Simulation summary

PdScAlTe5 [P4/nmm]
functional: r2SCAN+rVV10
net magnetic moment μ: 0.00 μ_B/atom

Zn$_{2}$GaSbN$_{4}$ [I$\bar{4}$, No. 82]
functional: r2SCAN+rVV10
net magnetic moment μ: 0.00 μ_B/atom

GaTi4SbO12 [P2/m]
functional: r2SCANh
net magnetic moment μ: 0.00 μ_B/atom

LaYCrO$_{6}$ [P2/c, No. 13]
functional: DFT-r2SCAN
net magnetic moment μ: 0.00 μ_B/atom

Mo2O3 [R-3c]
functional: r2SCAN+U
net magnetic moment μ: 0.00 μ_B/atom

AcBaGe3 [Fmmm]
functional: DFT-HSE06
net magnetic moment μ: 0.00 μ_B/atom

Fe3GaO6 [P21/c]
functional: r2SCAN+U
net magnetic moment μ: 0.00 μ_B/atom

Ti5MnSb3 [P63/mcm]
functional: DFT-r2SCAN
net magnetic moment μ: 0.12 μ_B/atom

TiCrSi$_{2}$ [P4/mmm, No. 123]
functional: DFT-r2SCAN
remark: the magnetic order is undecided
net magnetic moment μ: 0.52 μ_B/atom

VSbP [P2/m, No. 10]
functional: r2SCAN+rVV10
remark: the magnetic order is undecided
net magnetic moment μ: 0.00 μ_B/atom

Ta$_{4}$Ge [P2$_{1}$/m, No. 11]
functional: DFT-r2SCAN
net magnetic moment μ: 0.00 μ_B/atom

Nb$_{2}$SiO$_{7}$ [P$\bar{1}$, No. 2]
functional: r2SCAN+rVV10
net magnetic moment μ: 0.00 μ_B/atom